{"compound": "BaCaCd2O4", "space_group": "P4/mmm", "system": "on the lattice of SrCaCd2O4", "method": "PBEsol", "average nearest-neighbour interatomic distance [angstrom]": 2.282, "average Ba-site bond length (8 nearest neighbors) [angstrom]": 2.777}
{"compound": "rhombohedral CoRu", "space_group": "#166", "system": "on the lattice of RuIr", "method": "PBEsol", "average nearest-neighbour interatomic distance [angstrom]": 2.597, "average Co-site bond length (12 nearest neighbors) [angstrom]": 2.674}
{"compound": "CuCrO2", "space_group": "R-3m", "system": "on the lattice of PdCrO2", "method": "PBE", "average nearest-neighbour interatomic distance [angstrom]": 1.969, "average Cu-site bond length (2 nearest neighbors) [angstrom]": 1.952}
{"compound": "tetragonal ordered Ta2.5Nb2.5Si3", "space_group": "#82", "system": "+2.4% biaxial strain in the (001) plane, other dimensions held", "method": "PBE", "average nearest-neighbour interatomic distance [angstrom]": 2.615, "minimum distance from Nb to its nearest neighbors [angstrom]": 2.625, "longest Nb–X distance (X = first-shell neighbor) [angstrom]": 3.308}
{"compound": "tetragonal TaHfC2", "space_group": "#115", "system": "+2% biaxial strain in the (100) plane, other dimensions held", "method": "PBEsol", "average nearest-neighbour interatomic distance [angstrom]": 2.120, "minimum distance from Ta to its nearest neighbors [angstrom]": 2.094, "longest Ta–X distance (X = first-shell neighbor) [angstrom]": 2.105}
{"compound": "monoclinic CuAg2Co9", "space_group": "#6", "system": "+4.5% shear strain between [100] and [010]", "method": "PBEsol", "average nearest-neighbour interatomic distance [angstrom]": 2.405, "minimum distance from Cu to its nearest neighbors [angstrom]": 2.425, "longest Cu–X distance (X = first-shell neighbor) [angstrom]": 2.814}
{"compound": "orthorhombic PtGe2", "space_group": "#58", "system": "+1% biaxial strain in the (100) plane, other dimensions held", "method": "PBE", "average nearest-neighbour interatomic distance [angstrom]": 2.550, "minimum distance from Pt to its nearest neighbors [angstrom]": 2.550, "longest Pt–X distance (X = first-shell neighbor) [angstrom]": 2.582}
{"compound": "rhombohedral InSbTe3", "space_group": "#160", "system": "+2% uniaxial strain along [11-20], other dimensions held", "method": "PBE+D3(BJ)", "average nearest-neighbour interatomic distance [angstrom]": 2.978, "minimum distance from In to its nearest neighbors [angstrom]": 2.913, "longest In–X distance (X = first-shell neighbor) [angstrom]": 3.153}
{"compound": "ordered W0.5Mo0.5Se2", "system": "atomically thin sheet, -2.4% biaxial strain in its plane", "method": "PBEsol", "average nearest-neighbour interatomic distance [angstrom]": 2.505, "vertical height h between the lowest and highest atoms [angstrom]": 3.398, "minimum distance from Mo to its nearest neighbors [angstrom]": 2.503, "longest Mo–X distance (X = first-shell neighbor) [angstrom]": 2.506}
{"compound": "In4Te2SeS", "system": "sheet, +1.5% uniaxial strain along a shortest lattice vector, other dimensions held", "method": "PBE", "average nearest-neighbour interatomic distance [angstrom]": 2.731, "vertical height h between the lowest and highest atoms [angstrom]": 5.481, "minimum distance from Se to its nearest neighbors [angstrom]": 2.725, "longest Se–X distance (X = first-shell neighbor) [angstrom]": 2.725}
{"compound": "orthorhombic ordered Cd0.25Zn0.75O", "space_group": "#38", "system": "on the lattice of MgZn3O4", "method": "PBE", "average nearest-neighbour interatomic distance [angstrom]": 1.970, "average Cd-site bond length (4 nearest neighbors) [angstrom]": 2.130}
{"compound": "VTiSe2Te2", "system": "atomically thin sheet, -2% biaxial strain in its plane", "method": "PBEsol", "average nearest-neighbour interatomic distance [angstrom]": 2.546, "vertical height h between the lowest and highest atoms [angstrom]": 3.389, "minimum distance from Ti to its nearest neighbors [angstrom]": 2.479, "longest Ti–X distance (X = first-shell neighbor) [angstrom]": 2.755}
{"compound": "orthorhombic NiPdSi2", "space_group": "#31", "system": "on the lattice of PdNiGe2", "method": "PBEsol", "average nearest-neighbour interatomic distance [angstrom]": 2.392, "average Si-site bond length (8 nearest neighbors) [angstrom]": 2.577}
{"compound": "tetragonal SnHfSr2O6", "space_group": "#83", "system": "+2% biaxial strain in the (001) plane, other dimensions held", "method": "PBEsol", "average nearest-neighbour interatomic distance [angstrom]": 2.194, "minimum distance from Sr to its nearest neighbors [angstrom]": 2.668, "longest Sr–X distance (X = first-shell neighbor) [angstrom]": 2.904}
{"compound": "monoclinic Ga2InAs3", "space_group": "#8", "system": "+3% shear strain between [100] and [010]", "method": "PBE", "average nearest-neighbour interatomic distance [angstrom]": 2.522, "minimum distance from Ga to its nearest neighbors [angstrom]": 2.467, "longest Ga–X distance (X = first-shell neighbor) [angstrom]": 2.563}
{"compound": "tetragonal ordered Hf0.4Ti0.6N", "space_group": "#139", "system": "+3.6% uniaxial strain along [001], other dimensions held", "method": "PBE", "average nearest-neighbour interatomic distance [angstrom]": 2.157, "minimum distance from N to its nearest neighbors [angstrom]": 2.087, "longest N–X distance (X = first-shell neighbor) [angstrom]": 2.460}
{"compound": "Ag4HfS4", "space_group": "I-42m", "system": "on the lattice of Au4HfS4", "method": "PBE", "average nearest-neighbour interatomic distance [angstrom]": 2.496, "Ag-site bond distance averaged over the first neighbor shell [angstrom]": 2.642}
{"compound": "KI", "system": "sheet", "method": "PBEsol", "average nearest-neighbour interatomic distance [angstrom]": 3.454, "vertical height h between the lowest and highest atoms [angstrom]": 3.632, "a-axis length [angstrom]": 4.879, "average K-site bond length (5 nearest neighbors) [angstrom]": 3.458}
{"compound": "monoclinic Mo2W2S5Te3", "space_group": "#8", "system": "+1.5% biaxial strain in the (010) plane, other dimensions held", "method": "PBE+D3(BJ)", "average nearest-neighbour interatomic distance [angstrom]": 2.487, "minimum distance from Mo to its nearest neighbors [angstrom]": 2.407, "longest Mo–X distance (X = first-shell neighbor) [angstrom]": 2.734}
{"compound": "Nb3S5Te", "system": "atomically thin sheet", "method": "PBEsol", "average nearest-neighbour interatomic distance [angstrom]": 2.488, "vertical height h between the lowest and highest atoms [angstrom]": 3.547, "a-axis length [angstrom]": 5.782, "average Nb-site bond length (6 nearest neighbors) [angstrom]": 2.513}
{"compound": "OsRu3As8", "space_group": "C2/m", "system": "on the lattice of OsRu3P8", "method": "PBEsol", "average nearest-neighbour interatomic distance [angstrom]": 2.305, "average As-site bond length (4 nearest neighbors) [angstrom]": 2.340}
{"compound": "InGaS3", "system": "sheet, on the lattice of InGaSe3", "method": "PBE", "average nearest-neighbour interatomic distance [angstrom]": 2.419, "vertical height h between the lowest and highest atoms [angstrom]": 5.918, "S-site bond distance averaged over the first neighbor shell [angstrom]": 2.486}
{"compound": "Au2InScF6", "space_group": "Fm-3m", "system": "on the lattice of Tl2InScF6", "method": "PBEsol", "average nearest-neighbour interatomic distance [angstrom]": 2.349, "average Au-site bond length (12 nearest neighbors) [angstrom]": 3.204}
{"compound": "CdSnO3", "space_group": "C2/m", "system": "+2.4% biaxial strain in the (100) plane, other dimensions held", "method": "PBEsol", "average nearest-neighbour interatomic distance [angstrom]": 2.070, "minimum distance from O to its nearest neighbors [angstrom]": 2.013, "longest O–X distance (X = first-shell neighbor) [angstrom]": 2.277}